formula; space group; functional; remark; total magnetic moment per atom [μB per atom]; lab value
Cs2Al2As2O7; Imm2; r2SCAN+rVV10; -; 0.00; -
inverse perovskite La3InO; -; DFT (r2SCAN); -; 0.00; -
tetragonal MnGaGe; P4/nmm, No. 129; DFT (r2SCAN); -; 0.00; saturation moment per atom 0.553 μB (Cu2Sb type)
hexagonal close-packed Ti; -; DFT (r2SCAN); -; 0.00; -
orthorhombic CsTiVF6; Imma, No. 74; r2SCAN+U; -; 0.44; -
MnSb2O4; P42/mbc; DFT (r2SCAN); -; 0.00; -
cubic Fe3Si; Fm-3m, No. 225; DFT (r2SCAN); -; 1.64; saturation moment per atom 1.21 μB (D0_3 (AlFe3 type), 6.5 K)
cubic Co3NiSi8; Pm-3m, No. 221; DFT (r2SCAN); -; 0.00; -
Y5Co5Ga; Cmcm; r2SCAN+rVV10; -; 0.00; -
tetragonal Mg2Ag6In; P4_2/mnm, No. 136; DFT-PBEsol; -; 0.00; -
tetragonal BaAu2O4; I4_1/a, No. 88; DFT (r2SCAN); -; 0.00; -
MgAl2SiN4; Pmn21; r2SCAN+rVV10; -; 0.00; -
cubic ScTi2W; Fm-3m, No. 225; DFT (r2SCAN); -; 0.00; -
CePtGa4; Cmcm; DFT (r2SCAN); the magnetic order is undecided; 0.00; -
Fe12O13; P-1; r2SCAN+U; -; 0.00; -
rhombohedral Pr5Co2B6; R-3m, No. 166; DFT (r2SCAN); 4f moments left out; 0.00; -
orthorhombic Pd5Au3; Cmmm, No. 65; DFT (r2SCAN); -; 0.00; -
trigonal Ge3N4; P31c, No. 159; DFT (r2SCAN); -; 0.00; -
orthorhombic Li2FeSiS4; Pmn2_1, No. 31; DFT (r2SCAN); -; 0.00; -
KIn2Sn3; P-3m1; r2SCAN+rVV10; -; 0.00; -
orthorhombic LiInTeS; I2_12_12_1, No. 24; r2SCAN+rVV10; -; 0.00; -
cubic antiperovskite Ca3BiN; -; r2SCANh; -; 0.00; -
tetragonal SrC2; -; hybrid DFT (HSE06); -; 0.00; -
SrCu2O2; I41/amd; r2SCAN+rVV10; -; 0.00; -